Computed values

[DFT (r2SCAN)] cubic TiN (Fm-3m, cubic), gallium impurity atoms dissolved, chemical-potential range limited by precipitation of the pure elements or by vacancies forming spontaneously, without other compounds as competing phases (remark: this method missed its lab check): equilibrium activation energy Q for diffusion via N vacancies in the Ti-rich limit, measured from its lowest-energy site = 4.10 eV, Q (V_N mechanism, equilibrium, N-rich, from the most stable site) = 10.75 eV
[DFT (r2SCAN)] hexagonal VN (P-6m2, hexagonal), manganese impurity atoms dissolved, chemical-potential range limited by precipitation of the pure elements or by vacancies forming spontaneously, without other compounds as competing phases (remark: this method missed its lab check; this route is in doubt): equilibrium activation energy for diffusion by the N vacancy mechanism, relative to its most stable site (V-rich limit) = 6.64 eV, Q (V_N mechanism, equilibrium, N-rich, from the most stable site) = 14.77 eV